Q: What does r2SCAN+rVV10 give for Mn_3 on clean β-Mo₂N(001) (minimum-energy configuration found, non-reacted with the surface) (remark: this method missed its lab check; rests on an intact structure that is metastable against reacting with the surface; the slab's magnetism may be an artefact)?
A: The −E_form per atom of the adsorbed cluster, relative to isolated adatoms (positive = stable) is 0.28 eV, the adatom detachment energy (one atom, final state an isolated adatom) is 0.52 eV and the cluster binding energy per atom with respect to atoms in vacuum (> 0 if bound) is 3.13 eV.

Q: What does r2SCAN give for interstitial H near the Si₃N₄/Si(111) interface (d = 5.8 Å into Si from interface 1, 2-fold Si coordination for q = +1, 1-fold for q = -1) (remark: one site in one model; the same calculation in HSE06 missed its lab check)?
A: The effective correlation energy U for defect charge q = 0 is 0.02 eV.

Q: What does r2SCAN+rVV10//rev-vdW-DF2 give for Al/Ru-terminated RuAl(110) with adsorbed NH₂ (remark: the same calculation in rev-vdW-DF2 missed its lab check; the slab's lower magnetic state isn't used)?
A: The formation energy relative to NH₃(g) and H₂(g) is -0.73 eV.

Task: estimate the r2SCAN+rVV10 result for the reaction Se-Se + HCl → Se-Cl + H-Se of one molecule with one Se-Se bond in As₂Se₃ in the amorphous state (at one 2.35 Å bond picked as typical, with the attacked Se bonded to 1 Se and 1 As, and the leaving Se to 1 Se and 1 As at an angle of 103° to the bond, at the transition state) (remark: a learned potential made the glass; other bonds change too).
Answer: d(Se_attacked–Se_leaving) 3.45 angstrom, Se···Cl separation of the attacked centre and the guest molecule's Cl 2.80 angstrom, distance between the attacking molecule's chlorine and the transferring hydrogen 2.54 angstrom and r(leaving Se···transferred H) 1.48 angstrom

Task: estimate the DD-PBE0 on HSE06 geometries result for a F_O-Zr_Hf pair in monoclinic HfO₂ in P2₁/c, #14 (charge 0, spin 1/2, on the O site with 3 Hf at a mean 2.08 Å, about C1 symmetry, nucleus: Hf with 7 O at 2.04 to 2.25 Å, 5.79 Å from the atom with the most spin).
Answer: Voronoi spin population of the atom 0.003 electrons

Task: estimate the r2SCAN result for a C_O-Vac_O pair in periclase (MgO) (lowest-energy state along the hop path) (remark: a rival form or path lies close; not checked against measurements).
Answer: relaxation volume of the defect with charge -2, electron chemical potential at the VBM 17.2 Å3 and charge-state -2 relaxation volume, Fermi level pinned to the conduction band edge -2.4 Å3

Task: estimate the LDA result for (Nd, Al) co-substituted perovskite CaTiO₃ (2 Nd on Ca sites and 2 Al on Ti sites per 8 formula units) (quasi-random site occupation (one cell), zero-stress geometry) (remark: not checked against measurements; the perovskite cell's tilts and polarity may come from its cation order).
Answer: E − 0.75 E(perovskite CaTiO₃) − 0.25 E(perovskite NdAlO₃) 44.5 meV per formula unit

Task: estimate the binary-encounter-Bethe (BEB) theory on Hartree-Fock orbitals with an ωB97M-V threshold result for gaseous SiH2(thf) (name: dihydrido(tetrahydrofuran)silicon) (remark: this method missed its lab check).
Answer: maximum total electron-impact ionization cross section 15.6 Å²

Q: What does PBEsol on HSE06 geometries give for Ag_Ga in ZB GaAs (charge -1, spin 1/2, about C1 symmetry, nucleus: Ag with 4 As at 2.51 to 2.55 Å, part of the defect, 2.55 Å from the atom with the most spin) (remark: sensitive to the k-mesh)?
A: The Voronoi spin population of the atom is 0.111 electrons.

Task: estimate the rev-vdW-DF2 result for the CH₃ adsorbate on the RhAl(110) slab with mixed Al–Rh termination and a pre-existing C adlayer of 8.9 atoms/nm² (lateral cell area: 1.01 nm²) (remark: the surface itself rearranges; the layer rearranges into a lower form than its reference; the layer has a lower arrangement that the search missed; may include a further rebuilding of the surface; the layer is metastable).
Answer: q_Bader(ads) -0.69 e, adsorption-induced work function change 0.11 eV and harmonic ν_max of the adsorbate 3017 1/cm

Q: What does HSE06 give for Hg_Si in zinc-blende Si₀.₅Ge₀.₅ (an ordered alloy, charge -1, spin 1/2, about Cs symmetry, nucleus: Ge with 3 Si at 2.36 to 2.39 Å and 1 Hg at 2.51 Å, 4.1 Å from the atom with the most spin, mean of 2 alike) (remark: sensitive to the k-mesh)?
A: The Voronoi spin population of the atom is 0.038 electrons, the site-projected net spin of s character (PAW sphere) is 0.002 electrons, the net p-electron spin within the atom's projector augmented-wave sphere is 0.020 electrons and the d-orbital spin population in the atom's PAW sphere is 0.002 electrons.

Task: estimate the r2SCAN+rVV10 result for the reaction Si-N + HBr → Si-Br + H-N of one molecule with one Si-N bond in amorphous Hf2Si2O5N2 (lowest found in a search over such bonds) (remark: this method missed its lab check on reaction energies; a learned potential made the glass; the search is unsure in glasses with a metal).
Answer: E(product) − E(empty glass) − E(free molecule) -0.54 eV

Q: What does r2SCAN on HSE06 geometries give for a Si_Zr-Si_Zr pair in monoclinic ZrO₂ (charge +1, spin 1/2, about C1 symmetry, nucleus: Zr with 7 O at 2.04 to 2.37 Å, 2.16 Å from the atom with the most spin) (remark: the isotropic part is numerically unsure by about 3 MHz; the isotropic part lacks core polarization; in a test radical the isotropic part was over 25% off the all-electron value)?
A: The isotropic component of the ⁹¹Zr hyperfine tensor is 8.52 MHz.

Q: What does HSE06 on r2SCAN geometries give for an O atom (bonded to 2 Ga and 1 Zn; 3.03 Å from the defect) at interstitial H (charge +1; as a hydroxyl; nearest metals Ga at 2.4 Å, Zn at 2.5 Å, Zn at 2.5 Å, Ga at 2.6 Å and Ga at 2.8 Å) in amorphous Ga-Zn mixed oxide with a molar Ga-to-Zn ratio of 5:1 (remark: such values missed their lab check; a learned potential made the glass)?
A: The C_Q(¹⁷O) is 5.99 MHz.

Task: estimate the HSE06 result for a C_Si-Zr_Si pair in alpha-quartz SiO₂ in P3₂21, #154 (charge -1, spin 1/2, about C1 symmetry, nucleus: O with 2 Si at 1.60 Å, 2.72 Å from the atom with the most spin) (remark: a lower, rearranged state exists).
Answer: net p-electron spin within the atom's projector augmented-wave sphere 0.008 electrons

Q: What does PBEsol ΔSCF on r2SCAN+rVV10 geometries give for a surface O atom (bonded to 3 Ti, and to Hf of the adsorbate; 0.8 Å below the adsorbate-free surface's top heavy atom) beside intact adsorbed HfCl4 on clean (101)-oriented anatase-type TiO₂ surface (surface coverage 0.86 nm⁻²) (remark: its lab check passed, but had no case like this)?
A: The O 1s core ionization energy (relative to the vacuum level of the surface with no adsorbate, calibrated using one experimental peak) is 535.78 eV and the binding energy offset of the oxygen 1s photoemission peak from the substrate's own peak is 0.11 eV.

Task: estimate the PBE0-D3(BJ)/SMD//B3LYP-D4 result for the aqueous cleavage of the Si-N bond of Si(NH2)2(OH)-N(SiH3)2 (a cluster model of silicon nitride) by HF with H3PO4 (3 further explicit waters, etchant at 1 mol/L, its parts already together, associative path) (remark: this method missed its lab check).
Answer: Gibbs free energy of the reactant complex relative to the separated reactants at 25 °C -12.5 kJ mol⁻¹, ΔG of the first intermediate (adduct) vs. separated reactants at 25 °C -27.4 kJ mol⁻¹, Gibbs free energy of TS2 (2 H transfers) relative to the separated reactants at 25 °C -12.9 kJ mol⁻¹, Gibbs free energy change from the separated reactants to the second intermediate, an adduct, at 25 °C -64.3 kJ mol⁻¹, ΔG‡(TS3) relative to separated reactants (Si–F formation + 2 H transfers, 25 °C) -18.4 kJ mol⁻¹ and relative Gibbs energy of intermediate 3 (adduct, 25 °C, separated reactants = 0) -92.8 kJ mol⁻¹

Task: estimate the RPBE//rev-vdW-DF2 result for the reaction RuF5* → RuF4* + F* on Ru/Si-terminated CsCl-type RuSi(110) precovered with 14.4 Si per nm² (0.97 nm² cell) (remark: no saddle was found on the path; the clean surface's value is doubtful; further bonds break past the saddle).
Answer: shift in the gas-referenced energy maximum of the proposed path relative to the clean surface -1.80 eV

Q: What does rev-vdW-DF2 give for AlH(CH₃) adsorbed on the I-precovered Al-terminated θ-CuAl₂(001) surface (6.8 I atoms/nm²) (lateral cell area: 1.46 nm²) (remark: the surface itself rearranges)?
A: The q_Bader(ads) is 0.62 e, the adsorption-induced work function change is -0.22 eV and the harmonic ν_max of the adsorbate is 3027 1/cm.

Q: What does transition-state theory on rev-vdW-DF2//r2SCAN+rVV10 give for the reaction InCH3(g) + NH2* → NH(InH(CH3))* (insertion in a surface bond) at a surface Al atom on H/AlN(0001), with the reaction site excluded from the H coverage (fractional H surface coverage 0.75, Al-H at a neighbouring site, slab supercell with 1.00 nm² surface area per side) (remark: not checked against measurements; a higher saddle may lie on the way; a lower path may exist; the path was followed in a higher electronic state; the surface rearranged as it relaxed)?
A: The log10 of the reaction rate per free site in s⁻¹ from the gas at 1 Torr and 1100 °C is 0.2, the log10 of the reaction rate per free site in s⁻¹ from the gas at 1 Torr and 1350 °C is 0.7, the log10 of the reaction rate per free site in s⁻¹ from the gas at 1 Torr and 1600 °C is 1.0, the log10[k(1100 °C)/s⁻¹], starting from the adsorbed state is 3.1, the log10[k(1350 °C)/s⁻¹], starting from the adsorbed state is 4.6 and the log10[k(1600 °C)/s⁻¹], starting from the adsorbed state is 5.8.

Q: What does CCSD(T)//ωB97X-D3(BJ) give for the process e⁻ + FeI₂(CO)₂ → FeI₂(CO)⁻ + CO (DEA, gas phase) (remark: not checked against measurements; a ground state's spin is unsure)?
A: The thermodynamic threshold energy at 0 K is -2.20 eV.

Q: What does r2SCAN+rVV10 give for the Zn_n cluster (n = 4) adsorbed on a 1T-phase SnS₂ monolayer (minimum-energy configuration found, non-reacted with the surface) (remark: this method missed its lab check; the flat form isn't level)?
A: The excess energy per atom relative to the bulk metal is 0.79 eV, the cluster binding energy per atom with respect to atoms in vacuum (> 0 if bound) is 0.89 eV and the fragmentation energy, N → 2 + 2 atoms, both fragments adsorbed is 0.45 eV.

Task: estimate the LDA result for wurtzite ZnO with indium substituted on 12.5% of cation sites and a compensating cation-vacancy concentration of 6.25% of cation sites (unstressed, disorder represented by a single Zn₃₉In₆O₄₈ quasirandom cell) (remark: the same calculation in HSE06 missed its lab check).
Answer: computed VBM–CBM gap (counting any defect levels) 0.6 eV

Task: estimate the ωB97M-V/SMD//B3LYP-D4 result for the Ge–Si bond-breaking reaction in the etching of SiGe by aqueous HF₂⁻ with NH₄⁺, modeled by the GeH₃-SiH₃ cluster (reactants plus 3 explicit H2O, preformed etchant complex conc. 1 M, direct non-adduct route) (remark: this method missed its lab check).
Answer: ΔE_elec of the reactant complex vs. separated reactants -17.6 kJ mol⁻¹, E_rel(TS) vs. separated reactants, Ge-F forming, Ge-Si breaking, H transferred 122.5 kJ mol⁻¹ and electronic energy of the post-reaction complex with respect to the separated reactants -30.0 kJ mol⁻¹

Q: What does LAK on r2SCAN geometries give for an O atom (bonded to 1 Ga and 3 Zn; 2.92 Å from the defect) at interstitial H (charge -1; as H on metal; nearest metals Zn at 1.7 Å, Zn at 1.9 Å, In at 2.3 Å, Ga at 2.4 Å and Zn at 3.1 Å) in a-In–Ga–Zn–O with cation ratio In:Ga:Zn = 5:1:3 (remark: such values missed their lab check; a learned potential made the glass; usually not the lowest form at this charge; the sign means little, as η is near 1)?
A: The C_Q(¹⁷O) is -1.40 MHz.

Task: estimate the HSE06 result for B on Si's site next to B on Si's site in Si2N2O in Cmc21 (charge -1, spin 1/2, about C1 symmetry, nucleus: O with 1 B at 1.47 Å and 1 Si at 1.61 Å, 2.51 Å from the atom with the most spin).
Answer: ¹⁷O hyperfine coupling (Axx + Ayy + Azz)/3 -5.16 MHz, A_dip(¹⁷O) (A∥ = A_iso + 2A_dip) -4.74 MHz, e²qQ/h for ¹⁷O -6.80 MHz, ηQ 0.05, Voronoi spin population of the atom 0.025 electrons and site-projected net spin of s character (PAW sphere) 0.001 electrons

Task: estimate the DD-RSH-CAM result for Re_Li in LiNbO3-type TaLiO₃ (remark: this charge state isn't settled).
Answer: closest rhenium–oxygen distance, charge state +3 2.01 angstrom, magnitude of the Re displacement from its lattice site for defect charge +3 0.24 angstrom, closest rhenium–oxygen distance, charge state +2 2.04 angstrom, magnitude of the Re displacement from its lattice site for defect charge +2 0.41 angstrom, closest rhenium–oxygen distance, charge state 0 2.12 angstrom and magnitude of the Re displacement from its lattice site for defect charge 0 0.50 angstrom

Q: What does HSE06 on r2SCAN geometries give for Ge interstitial at the 90° Shockley partial dislocation in cubic Si in Fd-3m, #227 (Burgers vector 1/6⟨112⟩, line along ⟨110⟩, glide plane (111), core structure: glide set, with the double-period reconstruction, one defect per 15.4 Å of line) (remark: the same calculation in r2SCAN missed its lab check; the core shifts or is rebuilt, so it depends on the defects' spacing)?
A: The binding energy to the dislocation (positive = attractive) for a mid-gap Fermi level, charge state 0 at the core and +2 in the bulk is 2.03 eV, the defect–dislocation interaction energy at defect charge q = 0, with attraction counted as positive is 2.13 eV and the defect–dislocation interaction energy at defect charge q = -1, with attraction counted as positive is 2.49 eV.

Q: What does r2SCAN with half a core hole give for an O atom (neighbours In at 2.11 Å (which has 5 O), In at 2.13 Å (6 O), In at 2.30 Å (5 O), In at 2.38 Å (6 O); 1.7 Å from the defect) at an O vacancy (charge +2; the missing O was bonded to 3 In; nearest metals In at 2.0 Å, In at 2.3 Å, In at 2.7 Å, In at 3.2 Å and In at 3.3 Å) in amorphous In-Zn mixed oxide with a molar In-to-Zn ratio of 5:1 (broadening of 1 eV, energy axis shifted so the ZnO peak matches experiment) (remark: not checked against measurements; a learned potential made the glass)?
A: The O K-edge absorption cross section at the 1st of 3 peaks is 1.36 Mb, the O K-edge absorption cross section at the 2nd of 3 peaks is 0.81 Mb and the peak absorption cross section σ_peak at the oxygen K edge (3rd peak out of 3) is 0.73 Mb.

Q: What does rev-vdW-DF2 give for loss of the cyclic CH₂CHCHCHCHCH ligand from adsorbed Rh(cyclo-CH₂CHCHCHCHCH) to the Rh(100) surface, leaving Rh* (remark: this method missed its lab check; a bond is so stretched that an adsorbate may be little more than its pieces)?
A: The activation energy from the adsorbed reactant is 0.28 eV.

Q: What does HSE06 give for Ce_Mo in molybdenite (MoS₂) in P6₃/mmc, #194 (remark: less sure for a partly filled d or f shell; not checked against measurements)?
A: The (−1/−2) defect level below the bottom of the conduction band is 0.64 eV.

Q: What does rev-vdW-DF2 give for Si/Ti-terminated TiSi(210) with N at the transition state for inward diffusion (axes b < c < a, 1.0 N atoms/nm², between its most stable site up to 2.15 Å deep and that 2.15 to 4.3 Å deep)?
A: The height of N relative to the top atomic plane of the clean surface is -3.24 angstrom, the shortest N–Si distance is 1.76 angstrom, the shortest N–Ti distance is 1.89 angstrom and the Bader charge on N is -1.75 e.